Simulation summary

Calculations on ordered In₀.₇₅Ga₀.₂₅Se₀.₂₅S₀.₇₅ (Pm, monoclinic) ((001)-plane biaxial strain: -1%) with PET-OMat-S (machine-learned potential) yield a lowest zone-centre optic mode frequency (negative when imaginary) of 43.56 cm-1.
With SevenNet-0 (machine-learned potential), we obtain for CaMgPt₂Al (I-4m2, tetragonal) (remark: without LO-TO splitting) a maximum zone-center phonon frequency (no LO-TO splitting) of 303 cm-1.
With PBEsol, we obtain for CsYHgBr₆ (P312, trigonal) (at p = 1 GPa) a direction-averaged optical dielectric constant of 3.680, a n∞ (orientational average) of 1.918 and a Δn (ne − no) of -0.144.
Calculations on TiMo₂ (Cmcm, orthorhombic) with AM05 yield a calculated band gap Eg of 0.0 eV.
Calculations on Ca₂Sn₂GeP (P4mm, tetragonal) with PET-MAD-S 1.6 (machine-learned potential) yield a B0 of 42 GPa.
Calculations on CaZnOTe (P6₃mc, hexagonal) with PBEsol yield a formation energy of -1.6 eV/atom.
Calculations on Cs₄BeBi₂ (R-3m, rhombohedral) with PBEsol yield a CBM effective mass of 0.24 m_e.
With PET-MAD-S 1.6 (machine-learned potential), we obtain for Ca₄AuCu (I422, tetragonal) a lowest zone-centre optic mode frequency (negative when imaginary) of -38.05 cm-1.
With WC, we obtain for PtIrCu₂ (Fm-3m, cubic) (lattice fixed to that of PtAgCu₂) a total magnetic moment per atom of 0.0 μB per atom.
With SOGGA, we obtain for Ge11C5 (P3m1) (remark: doubtful: it includes the strain energy of another functional's geometry) a formation energy of 1.0 eV/atom.
Calculations on MgIn2Se2Te2 (P1) with LDA yield a mean atomic volume of 30 Å^3/atom.
Calculations on Zr₂GaC (C2/m, monoclinic) with optB88-vdW yield a density of states within about 0.4 eV of the Fermi energy of 0.403 states/eV per atom.
Calculations on SrAuIn₂Ge (I4mm, tetragonal) ([110] axis strained uniaxially by +1%) with HSE06 yield a density of states within about 0.2 eV of the Fermi energy of 0.221 states/eV per atom, a strain energy of 0.549 meV atom⁻¹ and a uniaxial stress (tension positive) of 0.736 GPa.
With vdW-DF-cx, we obtain for Ba₂PtCuN (P4/mmm, tetragonal) a mean atomic volume of 24 Å^3/atom.
With HSE06, we obtain for Ni₂ZnGe (P4/mmm, tetragonal) a lowest zone-centre optic mode frequency (negative when imaginary) of 89.06 cm-1.
With r²SCAN+SOC, we obtain for Y₄Au₃Li (P4/mmm, tetragonal) ((001)-plane biaxial strain: +2.4%) a mean atomic volume of 24 Å^3/atom.
With PBEsol, we obtain for BaSi₂ (P6/mmm, hexagonal) ((11-20)-plane biaxial strain: -2%) a density of states within about 0.2 eV of the Fermi energy of 0.552 states/eV per atom, an average Fermi velocity of 5.385 10⁵ m/s, a strain energy of 4.660 meV atom⁻¹ and an average in-plane stress (tensile positive) of -2.026 GPa.
Calculations on La2Cu2GeSn (P-6m2) with PET-OMAD-S (machine-learned potential) yield a B0 of 69 GPa.
With WC, we obtain for MgScCu4 (F-43m) (-1% uniaxial strain along [111]) a density of states within about 0.2 eV of the Fermi energy of 0.528 states/eV per atom.
With PBEsol, we obtain for LiZrRuP (F-43m, cubic) a lowest zone-centre optic mode frequency (negative when imaginary) of 215.4 cm-1, an orientation-averaged phonon thermal conductivity at 300 K of 8.494 W/(m K) and a κl,avg (300 K, no isotope scattering) of 8.706 W/(m K).
With LDA, we obtain for MoP (Fm-3m, cubic) a density of states within about 0.2 eV of the Fermi energy of 1.186 states/eV per atom, an average Fermi velocity of 3.954 10⁵ m/s and a relative energy E_rel vs. the WC-type polymorph of 706.6 meV atom⁻¹.
Calculations on Mo2ZrS3Te3 (P3m1) (on the lattice of Hf2ZrS3Te3) with HSE06 yield a highest spin moment of any atom of 2.199 μ_B.
With LDA, we obtain for CaPbF₆ (R-3, rhombohedral) (remark: doubtful: it relaxed to a cell whose proportions differ from the given one's by over 8%) a CBM effective mass of 0.84 m_e.
With PET-OMAD-S (machine-learned potential), we obtain for Y₂SiSe (R-3m, rhombohedral) a B0 of 68 GPa.